DFT results

| Crystal | Symmetry | System | Method | Remark | Substitution energy [eV] |
|---|---|---|---|---|---|
| tetragonal Pd₇ZrAs₂ | I4/mmm | Nb atom occupying a Zr lattice site, 1 out of 5 | r2SCAN meta-GGA | - | 2.06 |
| cubic NiCu₃Te₄ | P-43m | Sb atom occupying a Te lattice site, 1 out of 16 | DFT (PBEsol) | - | 0.44 |
| tetragonal Sn₇CdO₈ | P4mm | Au atom occupying a Sn lattice site (site 1 of 7), 1 out of 14 | rVV10 | doubtful: the cells may differ in a second way, such as a distortion that only some of them made, so their differences needn't come from the stated change | 2.00 |
| rhombohedral SnIn₂ZnO₆ | R3 | Sb atom occupying a Sn lattice site, 1 out of 7 | r2SCAN meta-GGA | doubtful | 1.48 |
| orthorhombic Zn₅Ba | Cmcm | Ga atom occupying a Zn lattice site (site 2 of 3), 1 out of 20 | DFT (PBEsol) | - | -0.22 |
| tetragonal CuPd₆Pt | P4/mmm | Ag atom occupying a Cu lattice site, 1 out of 4 | SevenNet-0 (machine-learned potential) | - | 0.29 |
| Ga3AlSb4 | P-4m2 | In substituting for Ga (site 1 of 2), 1 in 12 | DFT-LDA | doubtful: it includes the strain energy of another functional's geometry | 0.18 |
| anti-ThCr2Si2-type BiLa₂O₂ | - | Na atom occupying a La lattice site, 1 out of 10 | DFT (PBEsol) | - | 3.95 |
| Sr2H3NO6 | P-62m | K substituting for Sr, 1 in 4 | r²SCAN+D4 | - | 5.72 |
| tetragonal ordered Hf₀.₆Zr₀.₄N | I4/mmm | B atom occupying a N lattice site (next to 1 Hf and 5 Zr), 1 out of 25 | r2SCAN meta-GGA | - | 2.23 |
| tetragonal Ti₅Ba₂O₉ | P4/mmm | La atom occupying a Ba lattice site, 1 out of 4 | DFT (PBEsol) | - | -0.86 |
| orthorhombic palladium diselenide | Pbca | Re atom occupying a Pd lattice site, 1 out of 8 | HSE06 hybrid DFT | doubtful: it includes the strain energy of another functional's geometry | 0.22 |
| L21 AlCo₂Ta | - | Sb atom occupying a Co lattice site, 1 out of 16 | HSE06 hybrid DFT | - | 3.14 |
| NiAs-type SnCu | P63/mmc | As substituting for Cu, 1 in 16 | r2SCAN meta-GGA | - | 0.87 |
| trigonal Ga₂AuPt | P-3m1 | Ag atom occupying an Au lattice site, 1 out of 9 | HSE06 hybrid DFT | - | 0.57 |
| tetragonal AlLi₂BS₄ | I-4 | Ge atom occupying a B lattice site, 1 out of 8 | HSE06 hybrid DFT | - | 1.65 |